* KNaTl2Cl4 (P2/m): HISS+SOC theoretical minimum direct band gap 4.539 eV